A 2D slab of Sc2BiSbSe4Te2 (Cm) (1 layer) was studied in LAK (remark: doubtful), where its ionization potential equals 4.6 eV.
Within r²SCAN, zinc-blende CuCl (F-43m) is found to have a calculated band gap of 1.0 eV. Experiment gives CuCl (F-43m) a band gap of 3.43 eV (zincblende, 4.2 K, direct).